With r²SCAN, for the best-conducting or the mean polarisation, we obtain for InLiSb (F-43m, cubic) a photon energy at which the interband ε2 reaches 1 for the best-conducting or the mean polarization of 0.77 eV and an energy of the first plasmon for the polarisation of highest conductivity or averaged over polarisations of 13.01 eV.
With r²SCAN+rVV10, for the best-conducting or the mean polarisation, we obtain for NaS2Zr (R-3m, rhombohedral) a photon energy at which the interband ε2 reaches 1 for the best-conducting or the mean polarization of 2.57 eV and an energy of the first plasmon for the polarisation of highest conductivity or averaged over polarisations of 1.82 eV.
Calculations on Ti2O3 (dititanium trioxide) (P-4m2, tetragonal) with r²SCAN+rVV10, for the best-conducting or the mean polarisation yield a photon energy at which the interband ε2 reaches 1 for the best-conducting or the mean polarization of 0.35 eV.
With r²SCAN+rVV10, for the best-conducting or the mean polarisation, we obtain for H2PdRb (P4/mmm, tetragonal) a photon energy at which the interband ε2 reaches 1 for the best-conducting or the mean polarization of 2.14 eV and an energy of the first plasmon for the polarisation of highest conductivity or averaged over polarisations of 2.15 eV.
Calculations on CLu2O2Pt (Immm, orthorhombic) with r²SCAN+rVV10, for the best-conducting or the mean polarisation yield a photon energy at which the interband ε2 reaches 1 for the best-conducting or the mean polarization of 2.52 eV and an energy of the first plasmon for the polarisation of highest conductivity or averaged over polarisations of 3.33 eV.
With r²SCAN+rVV10, for the best-conducting or the mean polarisation, we obtain for I3NaY (P-6c2, hexagonal) a photon energy at which the interband ε2 reaches 1 for the best-conducting or the mean polarization of 4.72 eV and an energy of the first plasmon for the polarisation of highest conductivity or averaged over polarisations of 1.73 eV.
Calculations on CsSe (P6_3/m, hexagonal) with r²SCAN, for the best-conducting or the mean polarisation yield a photon energy at which the interband ε2 reaches 1 for the best-conducting or the mean polarization of 2.93 eV and an energy of the first plasmon for the polarisation of highest conductivity or averaged over polarisations of 1.68 eV.
With r²SCAN, for the best-conducting or the mean polarisation, we obtain for AlBeRe3Si4 (I4mm, tetragonal) (wavelength: 633, thickness: 10) a photon energy at which the interband ε2 reaches 1 for the best-conducting or the mean polarization of 0.71 eV.
With r²SCAN, for the best-conducting or the mean polarisation, we obtain for CuSiSr (P-6m2, hexagonal) a photon energy at which the interband ε2 reaches 1 for the best-conducting or the mean polarization of 0.43 eV and an energy of the first plasmon for the polarisation of highest conductivity or averaged over polarisations of 3.09 eV.
Calculations on HfLiS2 (R-3m, rhombohedral) with r²SCAN+rVV10, for the best-conducting or the mean polarisation yield a photon energy at which the interband ε2 reaches 1 for the best-conducting or the mean polarization of 2.91 eV and an energy of the first plasmon for the polarisation of highest conductivity or averaged over polarisations of 2.03 eV.
With r²SCAN+rVV10, for the best-conducting or the mean polarisation, we obtain for AuCs2 (I4/mmm, tetragonal) a photon energy at which the interband ε2 reaches 1 for the best-conducting or the mean polarization of 0.43 eV and an energy of the first plasmon for the polarisation of highest conductivity or averaged over polarisations of 7.60 eV.
With r²SCAN+rVV10, for the best-conducting or the mean polarisation, we obtain for As2BaHf (P6_3/mmc, hexagonal) a photon energy at which the interband ε2 reaches 1 for the best-conducting or the mean polarization of 0.60 eV and an energy of the first plasmon for the polarisation of highest conductivity or averaged over polarisations of 0.50 eV.